Calculated properties

[HSE06 on r2SCAN geometries] amorphous InGaZnO_x (In/Ga/Zn molar ratio 2/3/1), Ga atom (bonded to 5 O; to 4 O without the defect; 3.73 Å from the defect) at interstitial H (charge +1; as a hydroxyl; nearest metals Ga at 2.5 Å, Ga at 2.6 Å, Ga at 2.6 Å, Zn at 2.7 Å and In at 2.8 Å) (remark: such values missed their lab check; a learned potential made the glass): ⁷¹Ga quadrupolar coupling constant C_Q = -21.9 MHz
[r2SCAN on r2SCAN+rVV10 geometries] polar o-phase (Pca21) HfO2 (100) film with 6 layers of metal ions and vacuum on both sides, polar axis [001], bare (1×2) slab, 1 Be on Hf sites and 1 oxygen vacancy per 51 Å², dopants in the 2nd cation layer (remark: not checked against measurements): solution energy per Be, taking up wurtzite BeO and giving off monoclinic HfO2 = 1.444 eV per Be, vacuum-level step change ΔΔE_vac (doped minus undoped, dopant side minus opposite side) = 0.18 eV
[optB86b-vdW on r2SCAN geometries] elemental silver (Fm-3m), vacancy-mediated migration of Hf, substituting for Ag, as a complex with a vacant Ag site (remark: the same calculation in r2SCAN missed its lab check on differences between solutes): intrinsic diffusion activation energy (equilibrium vacancies) = 1.92 eV, activation energy of diffusion at a fixed vacancy concentration = 0.97 eV
[rev-vdW-DF2] a 6-atom Bi cluster on monolayer WS2, unreacted with the surface (remark: the same calculation in r2SCAN+rVV10 missed its lab check): energy of the non-flat (heaped or upright) geometry referenced to the flat-lying geometry = -1.91 eV